Calculated properties

Formula & Symmetry & System & Method & Remark & M$_{tot}$(with vacancy) − M$_{tot}$(pristine) [μB] \\
\hline
PdNiSi & Pnma, #62 & neutral missing Ni atom (VNi) & DFT (r2SCAN) & - & 0.00 \\
La4Sc4AsSe10Br & P1 & neutral Sc vacancy & DFT (r2SCAN) & - & 1 \\
Os$_3$CoY$_2$Si$_4$ & C222, #21 & neutral missing Y atom (VY) & DFT (r2SCAN) & - & 0.00 \\
HfNbC2 & R-3m & neutral C vacancy & DFT (r2SCAN) & - & 0.00 \\
Sm2Ge2O7 & P41212 & neutral O vacancy & DFT (r2SCAN) & 4f moments left out & 0.00 \\
Ti$_3$CoLa$_3$SrO$_{12}$ & P1, #1 & neutral missing O atom (VO) & DFT (r2SCAN) & - & -2.17 \\
W$_4$HfMg$_9$Li$_2$O$_{24}$ & R3, #146 & neutral missing O atom (VO) & r²SCAN+U & - & 0.00 \\
Cr$_2$MgN$_3$ & P$\bar{3}$m1, #164 & neutral missing N atom (VN) & DFT (r2SCAN) & - & 0.00 \\
MoGaB & Cmcm & neutral Ga vacancy & DFT (r2SCAN) & - & 0.00 \\
Pd$_5$TcTi$_2$ & Pmmm, #47 & neutral missing Ti atom (VTi) & DFT (r2SCAN) & - & 1.73 \\
Cd2AlTaO6 & R-3 & neutral O vacancy & DFT (r2SCAN) & - & 0.00 \\
CdHgK$_4$Te$_2$ & R$\bar{3}$m, #166 & neutral missing Te atom (VTe) & r²SCAN+rVV10 & - & 0.00 \\
KBaCuSnSe4 & I222 & neutral Cu vacancy & DFT (r2SCAN) & - & 0.24 \\
Al$_3$MgPTe$_4$ & P1, #1 & neutral missing Mg atom (VMg) & DFT (r2SCAN) & - & 2 \\
Be$_2$ZnN$_2$ & R$\bar{3}$m, #166 & neutral missing N atom (VN) & DFT (r2SCAN) & - & 0.00 \\
Cu$_3$PtMg$_2$ & R$\bar{3}$m, #166 & neutral missing Mg atom (VMg) & DFT (r2SCAN) & - & 0.00 \\
VBeLiO$_4$ & I$\bar{4}$, #82 & neutral missing O atom (Va$_{O}$) & DFT (r2SCAN) & - & 0.00 \\
Al$_2$Sr$_3$N$_4$ & Pnna, #52 & neutral missing N atom (VN) & DFT (r2SCAN) & - & 1 \\
TiCaO$_3$ & R$\bar{3}$, #148 & neutral missing O atom (VO) & DFT (r2SCAN) & - & 0.00 \\
SnScAgSe$_4$ & Imma, #74 & neutral missing Ag atom (VAg) & DFT (r2SCAN) & - & 0.00 \\
AgBa$_2$AsS & P6$_3$/mmc, #194 & neutral missing Ag atom (VAg) & r²SCAN+rVV10 & - & 0.00 \\
Mn4VN5 & I4/mmm & neutral N vacancy & DFT (r2SCAN) & - & 0.28 \\
clinopyroxene ZnSiO$_3$ & - & neutral missing O atom (VO) & DFT (r2SCAN) & - & 0.00 \\
MoW$_2$Te$_6$ & Cm, #8 & neutral missing Te atom (VTe) & r²SCAN+rVV10 & - & 0.00 \\
NiLiSi$_2$O$_6$ pyroxene & P2$_1$/c, #14 & neutral missing O atom (VO) & r²SCAN+U & - & 2 \\
Sm4RhSn4 & Pnma & neutral Sn vacancy & DFT (r2SCAN) & 4f moments left out & 0.00 \\
sodalite-type WAl$_6$Sr$_4$O$_{16}$ & I$\bar{4}$3m, #217 & neutral missing O atom (VO) & DFT (r2SCAN) & - & 0.00 \\
InAgBa$_2$Te$_4$ & I$\bar{4}$2m, #121 & neutral missing Ag atom (VAg) & r²SCAN+rVV10 & - & 0.00 \\
Cs11La13N2Se3S20 & P1 & neutral La vacancy & DFT (r2SCAN) & - & 1 \\
K$_2$SnAs$_2$O$_8$ & P$\bar{3}$, #147 & neutral missing O atom (VO) & DFT (r2SCAN) & - & 0.00 \\
GaHg$_2$LiTe$_4$ & I$\bar{4}$, #82 & neutral missing Hg atom (VHg) & r²SCAN+rVV10 & - & 0.00 \\
Y$_2$Ca$_3$S$_6$ & C2/m, #12 & neutral missing S atom (VS) & DFT (r2SCAN) & - & 0.00 \\